Simulation summary

crystal	space group	case	functional	result	experiment
Ti12CO3N2	Cmm2	at 5 GPa	r²SCAN+rVV10	DOS within ~0.4 eV of EF 0.495 states/eV per atom	-
Sn2Ge3S2Se3	R3m	-	HSE	calculated energy gap 0.2 eV	-
HfZrTaSe6	Cm	on the lattice of HfZrTaS6	HISS	calculated energy gap 0.0 eV	-
Cu2B2S2TeSe	C2	-	HSE	enthalpy of formation -0.2 eV per atom	-
C4H12Cl2CoN20	P4nc	-	PBEsol+SOC	calculated energy gap 1.2 eV	-
CdZn3Mg4Se8	C2	-	HSE	calculated energy gap 2.8 eV	-
Pb2Sc2O5	C2/m	-	r²SCAN	calculated minimum direct band gap 2.813 eV	-
NaRbFrSb	P-3m1	-	HSE	lattice parameter a 5.738 Å; lattice constant c 12.86 Å; ρ 4.106 g/cc; average nearest-neighbor distance ⟨dNN⟩ 3.592 Å	-
fcc argon	-	-	mTASK	electron band mass 0.61 m0	electron mass 0.45 m_e (solid, from Wannier series of methyl iodide impurity, impurity absorption spectra)
CaInF6	Fm-3m	-1.5% biaxial strain in the (001) plane	MACE-MPA-0 (machine-learned potential)	strain energy 1.550 meV per atom; mean in-plane stress (negative in compression) -0.825 GPa	-
Ba2ZrGeO6	P4/mmm	-	MS1	enthalpy of formation -2.9 eV per atom	-
MnPtCo2	Pmmm	-	HSE	DOS within ~0.4 eV of EF 0.400 states/eV per atom; max. atomic spin moment ms 3.881 μ_B	-